Calculated properties

DD-r2SCANH with spin-orbit coupling gives Ac₂O₇Sn₂ in Fd3̄m, cubic a DD-r²SCANH direct–fundamental gap difference Eg,dir − Eg of 0.00 eV.
r2SCAN+D4 predicts that GeS in R3̄m, rhombohedral has a theoretical density of 4.06 g/cm³ and an energy relative to competing phases of 40 meV/atom. Experiment gives GeS (amorphous) a density of 3.31 g/cm³ (red-brown form, specific gravity).